1. HfMoN (P3m1): HSEsol D(E) averaged from about 0.4 eV below to about 0.4 eV above EF 0.270 states/eV per atom
2. LaRh2P2 (No. 139), neutral vacant Rh site (Va_Rh) (5-fold site), 30-atom simulation cell: r2SCAN D(E) averaged from about 0.4 eV below to about 0.4 eV above EF 0.407 states/eV per atom
3. Ti5Ru8Al3 (No. 10): PBEsol D(E) averaged from about 0.4 eV below to about 0.4 eV above EF 0.460 states/eV per atom
4. Rh3CuAl2 (No. 123), neutral Cu-on-Rh antisite (Cu_Rh) (8-fold site), 24-atom simulation cell: r2SCAN D(E) averaged from about 0.4 eV below to about 0.4 eV above EF 0.408 states/eV per atom
5. CuAl2O4 (No. 227), neutral vacant O site (Va_O), 28-atom simulation cell: r2SCAN D(E) averaged from about 0.4 eV below to about 0.4 eV above EF 0.304 states/eV per atom, spin polarization P close to the Fermi level -87.24 %, M_tot per cell 2 μB, largest single-site spin moment (m_max) 0.497 μB
6. Hf8PtAu15Al8 (No. 216): vdW-DF-cx (remark: doubtful) D(E) averaged from about 0.4 eV below to about 0.4 eV above EF 0.281 states/eV per atom
7. La2Ni3ZnSi4 (P-4m2), neutral Si-on-Ni antisite (4-fold site), 30-atom cell: optB88-vdW D(E) averaged from about 0.4 eV below to about 0.4 eV above EF 0.360 states/eV per atom
8. HfAg3S4 (P-43m): PBEsol D(E) averaged from about 0.4 eV below to about 0.4 eV above EF 0.704 states/eV per atom
9. SrTa2Nb2O6 (No. 123): r²SCAN-L D(E) averaged from about 0.4 eV below to about 0.4 eV above EF 0.236 states/eV per atom
10. ordered Fe3Sn0.5Si0.5 (No. 123), Cu at the Fe position (Cu_Fe) (8-fold site), sublattice concentration 1/24: PBEsol D(E) averaged from about 0.4 eV below to about 0.4 eV above EF 0.861 states/eV per atom, spin polarization P close to the Fermi level -21.08 %, M_tot per cell 41.77 μB, largest single-site spin moment (m_max) 2.668 μB
11. SrCoNiP2 (No. 119), neutral vacant Ni site (Va_Ni), 25-atom simulation cell: r2SCAN D(E) averaged from about 0.4 eV below to about 0.4 eV above EF 0.545 states/eV per atom, spin polarization P close to the Fermi level -1.17 %, M_tot per cell 6.369 μB, largest single-site spin moment (m_max) 1.154 μB
12. Si4C3Ge (No. 25), N at the C position (N_C) (site 2 of 2), sublattice concentration 1/12: PBEsol D(E) averaged from about 0.4 eV below to about 0.4 eV above EF 0.098 states/eV per atom
13. θ-TaN (No. 187), Ga at the Ta position (Ga_Ta), sublattice concentration 1/18: PBEsol D(E) averaged from about 0.4 eV below to about 0.4 eV above EF 0.252 states/eV per atom
14. BaLa2Pt (No. 166), neutral vacant La site (Va_La), 28-atom simulation cell: r²SCAN+D3(BJ)-ATM D(E) averaged from about 0.4 eV below to about 0.4 eV above EF 1.245 states/eV per atom
15. TaW4S9Te (R3m), neutral S vacancy (site 6 of 9), 45-atom cell: optB88-vdW D(E) averaged from about 0.4 eV below to about 0.4 eV above EF 0.129 states/eV per atom
16. Ti4GaSiC2 (No. 187), Hg at the Ga position (Hg_Ga), sublattice concentration 1/4: r2SCAN D(E) averaged from about 0.4 eV below to about 0.4 eV above EF 0.367 states/eV per atom
17. HfMoGe (No. 62): HSE06 D(E) averaged from about 0.4 eV below to about 0.4 eV above EF 0.329 states/eV per atom
18. Mg12In3Bi (No. 123), neutral vacant Mg site (Va_Mg) (site 1 of 5), 32-atom simulation cell: r2SCAN D(E) averaged from about 0.4 eV below to about 0.4 eV above EF 0.385 states/eV per atom
19. Pt8Al21 (I41/a), Ga substituting for Pt (10-fold site), 1 in 16: HSE06 D(E) averaged from about 0.4 eV below to about 0.4 eV above EF 0.174 states/eV per atom
20. RuZn4Cd2 (No. 139): r2SCAN D(E) averaged from about 0.4 eV below to about 0.4 eV above EF 0.355 states/eV per atom, enthalpy of mixing ΔH_mix from the Fm-3m end members RuZn6 and RuCd6 70.49 meV/atom
21. Rh3Pt5 (I4/mmm), Ag substituting for Pt (next to 6 Pt and 6 Rh), 1 in 20: PBEsol D(E) averaged from about 0.4 eV below to about 0.4 eV above EF 1.538 states/eV per atom
22. MnCo3Ga2 (No. 164), neutral vacant Ga site (Va_Ga) (site 3 of 3), 36-atom simulation cell: PBEsol D(E) averaged from about 0.4 eV below to about 0.4 eV above EF 0.809 states/eV per atom, spin polarization P close to the Fermi level 32.81 %, M_tot per cell 24.68 μB, largest single-site spin moment (m_max) 2.792 μB
23. Ti2PdIn (No. 123): v2-sregTM D(E) averaged from about 0.4 eV below to about 0.4 eV above EF 1.175 states/eV per atom
24. CuInCrS4 (No. 74): r2SCAN D(E) averaged from about 0.4 eV below to about 0.4 eV above EF 0.512 states/eV per atom, spin polarization P close to the Fermi level 47.65 %, largest single-site spin moment (m_max) 2.827 μB
25. Ta4NiPt3Si4 (P-43m): mBEEF D(E) averaged from about 0.4 eV below to about 0.4 eV above EF 0.789 states/eV per atom
26. Pt2BiSbAs2 (P21): TPSS D(E) averaged from about 0.4 eV below to about 0.4 eV above EF 0.200 states/eV per atom
27. Ti2Pd3Ag (No. 99), Cd at the Ag position (Cd_Ag), sublattice concentration 1/4: r2SCAN D(E) averaged from about 0.4 eV below to about 0.4 eV above EF 0.491 states/eV per atom
28. ScFeCo2C (No. 123): LAK D(E) averaged from about 0.4 eV below to about 0.4 eV above EF 0.588 states/eV per atom, spin polarization P close to the Fermi level -37.03 %, largest single-site spin moment (m_max) 2.586 μB
29. Y2Rh3Si (No. 194), neutral vacant Rh site (Va_Rh), 36-atom simulation cell: PBEsol D(E) averaged from about 0.4 eV below to about 0.4 eV above EF 0.536 states/eV per atom
30. TiFeIrIn (No. 216): LDA D(E) averaged from about 0.4 eV below to about 0.4 eV above EF 0.512 states/eV per atom
31. Nb2S (C2/m), N substituting for S (site 1 of 2), 1 in 12: HSE06 D(E) averaged from about 0.4 eV below to about 0.4 eV above EF 0.426 states/eV per atom
32. Sr2PdIn2Sn4 (No. 139), neutral In-on-Sn antisite (In_Sn), 36-atom simulation cell: HSE06 D(E) averaged from about 0.4 eV below to about 0.4 eV above EF 0.421 states/eV per atom